Simulation summary

C40 chromium disilicide | HSE06 | E_f -0.06 eV atom⁻¹ [experiment: formation enthalpy = -23.1 kcal/mol (298 K)]